Simulation summary

H-covered Ge(111), reaction SiH3CH3(g) + H* → SiH2CH3* + H2(g) (exchange with a surface group; the two bonds swap partners) at a surface Ge atom, 1.25 nm² cell; RPBE//r2SCAN+rVV10 (remark: not checked against measurements); precursor-state adsorption energy before reaction (negative = bound) 0.14 eV; reaction energy ΔE, separated reactants → separated products 0.00 eV; reaction energy ΔE, separated reactants → adsorbed products (before desorption) 0.00 eV; energy needed to release the adsorbed product into the gas phase 0.00 eV
Si(100)-(2×1):H (one H per dimer atom), reaction Si-H* + AlMeCl2 → Si-AlCl2* + CH4 (ligand exchange on a hydrogen-ended surface), in-plane supercell area of 1.18 nm²; RPBE//r2SCAN+rVV10 (remark: not checked against measurements); energy of adsorption of the unreacted species (exothermic taken as negative) 0.13 eV; overall reaction energy ΔE (isolated reactants → isolated products) -0.32 eV; ΔE (separated reactants → adsorbed products, before desorption) -0.11 eV; energy change on desorption of the product molecule (adsorbed → gas) -0.21 eV
hydroxylated α-Al2O3(0001), with 15.3 bridging OH per nm², reaction O-InMe2* + H2O → O-InMe(OH)* + CH4 (co-reactant's ligand exchange; following O-H* + InMe3 → O-InMe2* + CH4; the grafted In is bonded to one O and one OH of the surface), in-plane supercell area of 1.37 nm²; rev-vdW-DF2//r2SCAN+rVV10 (remark: not checked against measurements); energy of adsorption of the unreacted species (exothermic taken as negative) -0.69 eV; overall reaction energy ΔE (isolated reactants → isolated products) -0.76 eV; ΔE from infinitely separated reactants to infinitely separated products for the best of the sites tested -1.13 eV; ΔE (separated reactants → adsorbed products, before desorption) -0.95 eV; energy change on desorption of the product molecule (adsorbed → gas) 0.19 eV
H-covered (110) surface of diamond, reaction NH2(g) + H* → NH3(g) (abstraction by a radical) at a surface C atom, A = 1.07 nm² per surface cell; rev-vdW-DF2//r2SCAN+rVV10 (remark: not checked against measurements); precursor-state adsorption energy before reaction (negative = bound) -0.26 eV; reaction energy ΔE, separated reactants → separated products -0.69 eV; reaction energy ΔE, separated reactants → adsorbed products (before desorption) -0.92 eV; energy needed to release the adsorbed product into the gas phase 0.23 eV
NH2/NH-terminated β-Si3N4(0001) (6.0 and 6.0 nm⁻², respectively), reaction N-H* + Zr(MeCp)2Me(OMe) → N-Zr(MeCp)2(OMe)* + CH4 (first ligand exchange), in-plane supercell area of 1.50 nm²; RPBE//r2SCAN+rVV10 (remark: not checked against measurements); energy of adsorption of the unreacted species (exothermic taken as negative) 0.42 eV; overall reaction energy ΔE (isolated reactants → isolated products) 0.50 eV; ΔE from infinitely separated reactants to infinitely separated products for the best of the sites tested 0.07 eV; ΔE (separated reactants → adsorbed products, before desorption) 0.61 eV; energy change on desorption of the product molecule (adsorbed → gas) -0.10 eV
α-cristobalite SiO2(101) surface with 4.9 single silanol groups/nm², reaction O-GeMe3* + H → O-GeMe2* + CH4 (ligand's removal by a hydrogen atom; following O-H* + GeMe4 → O-GeMe3* + CH4; the grafted Ge is bonded to one O of the surface), in-plane supercell area of 1.63 nm²; rev-vdW-DF2//r2SCAN+rVV10 (remark: not checked against measurements); energy of adsorption of the unreacted species (exothermic taken as negative) -0.03 eV; overall reaction energy ΔE (isolated reactants → isolated products) -1.28 eV; ΔE (separated reactants → adsorbed products, before desorption) -1.43 eV; energy change on desorption of the product molecule (adsorbed → gas) 0.15 eV
LaF3(0001), ligand transfer F* + GeCl4 → Cl* + GeFCl3, which hands Cl to a top La atom (originally bonded to 9 F), surface area of 1.33 nm² per cell; rev-vdW-DF2//r2SCAN+rVV10 (remark: not checked against measurements; other bonds change too); adsorption energy of the unreacted molecule (negative = exothermic) -0.48 eV; overall reaction energy, separated reactants to separated products 0.01 eV; reaction energy before product desorption, relative to the separated reactants -0.68 eV; energy of the desorbed gaseous product relative to its adsorbed state 0.69 eV
hydroxylated β-Ga2O3(010), with 5.8 terminal OH and 5.8 bridging OH per nm², reaction O-InMe(dmp)* + H2O → O-In(OH)(dmp)* + CH4 (co-reactant's ligand exchange; following O-H* + InMe2(dmp) → O-InMe(dmp)* + CH4; the grafted In is bonded to two OH of the surface; dmp = 3-dimethylaminopropyl), 1.37 nm² cell; HSE06-D3(BJ)//r2SCAN+rVV10 (remark: not checked against measurements); precursor-state adsorption energy before reaction (negative = bound) -0.75 eV; reaction energy ΔE, separated reactants → separated products -0.65 eV; E_rxn at the most stable site found (separated products vs. separated reactants) -1.70 eV; reaction energy ΔE, separated reactants → adsorbed products (before desorption) -0.88 eV; energy needed to release the adsorbed product into the gas phase 0.23 eV
bare Cu2O(111), etch step CH2F2(g) → CH2F (on 1 Cu) + F (on 1 Cu), with the surface's Cu-Cu and Cu-Cu formed (CH2F2 breaking its C-F bond), 1.24 nm² cell; r2SCAN+rVV10 (remark: not checked against measurements; the surface is metastable, as it has a lower form); adsorption energy of the pre-reaction complex (negative if exothermic) -0.41 eV; ΔE (separated reactants → product) -0.16 eV
hydroxylated bixbyite In2O3(111) with 3.4 bridging OH/nm², reaction OH* + H2S → SH* + H2O (surface group's replacement), A = 1.78 nm² per surface cell; ωB97M-V//r2SCAN+rVV10 (remark: not checked against measurements); precursor-state adsorption energy before reaction (negative = bound) -0.56 eV
hydroxylated bixbyite Y2O3(111) with 3.1 bridging OH/nm², reaction O-H* + TiCl4 → O-TiCl3* + HCl (first ligand exchange), A = 1.94 nm² per surface cell; rev-vdW-DF2//r2SCAN+rVV10 (remark: not checked against measurements); precursor-state adsorption energy before reaction (negative = bound) -2.67 eV; E_rxn at the most stable site found (separated products vs. separated reactants) -1.65 eV; reaction energy ΔE, separated reactants → adsorbed products (before desorption) -1.95 eV
hydroxylated m-HfO2(001), OH_br density = 7.6 nm⁻² (br = bridging), reaction O-H* + MgCp2 → O-Mg(C5H5)* + CpH (first ligand exchange), A = 1.06 nm² per surface cell; RPBE//r2SCAN+rVV10 (remark: not checked against measurements); precursor-state adsorption energy before reaction (negative = bound) 0.74 eV; reaction energy ΔE, separated reactants → separated products -0.62 eV; E_rxn at the most stable site found (separated products vs. separated reactants) -1.19 eV; reaction energy ΔE, separated reactants → adsorbed products (before desorption) -0.29 eV; energy needed to release the adsorbed product into the gas phase -0.33 eV